Computed values

RPA@PBEsol gives Mn2Ga3 (space group P-3m1, trigonal) (no spin) (remark: doubtful: it includes the strain energy of another functional's geometry) an energy relative to the ferromagnetic start of 180.0 meV per Mn atom.
HSE06+D3(BJ) predicts that HfSnS2Te2 (space group P-3m1) (+2% biaxial strain in the (0001) plane) has a density of states within about 0.2 eV of the Fermi level of 0.118 states/eV per atom.